DFT results

Q: What does PBEsol ΔSCF on r2SCAN+rVV10 geometries give for a surface Mo atom (bonded to 10 Mo, and to Ta of the adsorbate; 0.1 Å above the adsorbate-free surface's top heavy atom) beside reacted Ta(NMe2)5 (split into C8H24N4Ta (on Mo) and C2H6N (on Mo)) on clean Mo(110) (at a coverage of 0.89/nm²) (remark: its lab check passed, but had no case like this; other products may be lower)?
A: The Mo 3d5/2 binding energy (referenced to the Fermi level, calibrated to one measured line) is 227.61 eV and the ΔEB(Mo 3d5/2) relative to the substrate line is -0.29 eV.